Computed values

Within HSE06, hafnium-site titanium (Ti$_{Hf}$) in HfO$_{2}$ (Pca2$_{1}$) (charge -1, spin 1/2, about C1 symmetry, nucleus: Ti with 7 O at 2.03 to 2.39 Å, part of the defect and with the most spin) (remark: not checked against measurements; the electron may be partly the host's own) is found to have a nuclear quadrupole coupling constant C$_{Q}$ of ⁴⁷Ti of 59.0 MHz and a η of 0.75.
The aluminum–fluorine complex (Al$_{Ti}$–F$_{O}$) in anatase (TiO$_{2}$) (charge +1, spin 1/2, about C1 symmetry, nucleus: Ti with 6 O at 1.88 to 2.28 Å, 2.28 Å from the atom with the most spin) was studied in r²SCAN on HSE06 geometries (remark: a lower, rearranged state exists), where its nuclear quadrupole coupling constant C$_{Q}$ of ⁴⁷Ti equals 27.5 MHz and its integrated spin magnetization in the atom's Voronoi volume equals -0.012 electrons.